Computed values

A metal with a share of the trapped electrons at interstitial H (charge -1; with two electrons trapped on metals) in amorphous In-Ga-Zn oxide (In:Ga:Zn = 3:2:1) was studied in LAK ΔSCF on r²SCAN geometries (remark: not checked against measurements; a learned potential made the glass; without the cell's charged background, about 0.2 eV higher per unit of positive charge; some sites may ionize in a larger cell; most sites include a lasting rearrangement of the glass; most sites are probably less stable than at charge +1), where its average In 3d chemical shift at 15 indium sites from the mean indium binding energy in the defect-free film equals -0.34 eV, its min. ΔBE(In 3d) (15 In sites, vs. mean In BE of the defect-free film) equals -0.87 eV, its ΔBE(In 3d) relative to the In mean in the defect-free film (max of 15 In sites) equals 0.00 eV, its In 3d BE shift vs. the defect-free film's In mean (average of the 8 sites with 4 O as bonded neighbors) equals -0.41 eV and its In 3d BE shift vs. the defect-free film's In mean (average of the 4 sites with 5 O as bonded neighbors) equals -0.32 eV. Within r²SCAN ΔSCF, an In atom (neighbours O at 2.09, 2.10, 2.19, 2.22, 2.32 and 2.62 Å; nearest metal Zn at 2.98 Å; 3.04 Å from the defect) at interstitial H (charge +1; as a hydroxyl; nearest metals In at 2.6 Å, In at 2.6 Å, In at 3.0 Å, Ga at 3.2 Å and In at 3.8 Å) in amorphous phase of In-Ga-Zn-O with 3:1:1 cation stoichiometry (remark: not checked against measurements; a learned potential made the glass; without the cell's charged background, about 0.2 eV higher per unit of positive charge) is found to have a ΔBE(In 3d) relative to the In mean in the defect-free film of 0.41 eV. Within LAK ΔSCF on r²SCAN geometries, an In atom (neighbours O at 2.07, 2.11, 2.11, 2.22 and 2.22 Å; nearest metal Ga at 3.27 Å; 2.59 Å from the defect) at interstitial H (charge +1; as a hydroxyl; nearest metals In at 2.6 Å, In at 2.8 Å, In at 2.9 Å, In at 3.0 Å and Ga at 3.1 Å) in amorphous phase of In-Ga-Zn-O with 2:2:1 cation stoichiometry (remark: not checked against measurements; a learned potential made the glass; without the cell's charged background, about 0.2 eV higher per unit of positive charge) is found to have a ΔBE(In 3d) relative to the In mean in the defect-free film of 0.42 eV. An In atom (with a share of the trapped electrons; neighbours O at 2.09, 2.12 and 2.34 Å; nearest metal Zn at 2.95 Å; 3.65 Å from the defect) at interstitial H (charge -1; as a hydroxyl; nearest metals Zn at 2.7 Å, In at 2.7 Å, In at 2.8 Å, Zn at 2.8 Å and In at 3.0 Å) in amorphous In-Zn oxide (In:Zn = 1:1) was studied in r²SCAN ΔSCF (remark: not checked against measurements; a learned potential made the glass; it may ionize in a larger cell; metals trap two of the electrons, and in HSE06 such forms are almost never as stable as charge +1; includes a lasting rearrangement of the glass; without the cell's charged background, about 0.2 eV higher per unit of positive charge), where its ΔBE(In 3d) relative to the In mean in the defect-free film equals -0.09 eV. An In atom (with a share of the trapped electrons; neighbours O at 2.10, 2.17, 2.23 and 2.36 Å; nearest metal In at 2.80 Å; 4.63 Å from the defect) at interstitial H (charge -1; as a hydroxyl; nearest metals Ga at 2.4 Å, In at 2.6 Å, In at 2.8 Å, Ga at 2.8 Å and In at 2.8 Å) in a-InGaZnO$_4$ (low density, 5.53 g/cc) was studied in HSE06 ΔSCF on r²SCAN geometries (remark: not checked against measurements; a learned potential made the glass; the structure isn't a minimum in HSE06; metals trap two of the electrons, and in HSE06 such forms are almost never as stable as charge +1; includes a lasting rearrangement of the glass; without the cell's charged background, about 0.2 eV higher per unit of positive charge), where its ΔBE(In 3d) relative to the In mean in the defect-free film equals -0.27 eV. An In atom (neighbours O at 2.07, 2.19, 2.25, 2.26 and 2.59 Å; H at 1.84 Å; nearest metal In at 3.23 Å; 1.84 Å from the defect) at an O vacancy holding two H (charge 0; as two H on metals; the missing O was bonded to 4 In; nearest metals In at 2.0 Å, In at 2.1 Å, In at 2.9 Å, In at 3.2 Å and In at 3.6 Å) in amorphous In$_2$O$_3$ was studied in LAK ΔSCF on r²SCAN geometries (remark: not checked against measurements; a learned potential made the glass; the structure isn't a minimum in HSE06), where its ΔBE(In 3d) relative to the In mean in the defect-free film equals 0.37 eV. A metal with a share of the trapped electrons at an O vacancy (charge 0) in amorphous In-Zn oxide (In:Zn = 5:1) was studied in r²SCAN ΔSCF (remark: not checked against measurements; a learned potential made the glass; most sites may ionize in a larger cell; some sites aren't minima in HSE06; some sites include a lasting rearrangement of the glass), where its In 3d BE shift vs. the defect-free film's In mean (average of the 4 sites with 5 O as bonded neighbors) equals -0.41 eV. Within r²SCAN ΔSCF, an In atom (with a share of the trapped electrons; neighbours O at 2.12, 2.14, 2.17 and 2.22 Å; nearest metal Ga at 2.75 Å; 3.86 Å from the defect) at interstitial H (charge -1; as a hydroxyl; nearest metals Ga at 2.5 Å, Ga at 2.7 Å, In at 2.8 Å, In at 3.0 Å and Ga at 3.2 Å) in amorphous phase of In-Ga-Zn-O with 2:3:1 cation stoichiometry (remark: not checked against measurements; a learned potential made the glass; it may ionize in a larger cell; metals trap two of the electrons, and in HSE06 such forms are almost never as stable as charge +1; without the cell's charged background, about 0.2 eV higher per unit of positive charge) is found to have a ΔBE(In 3d) relative to the In mean in the defect-free film of -0.37 eV.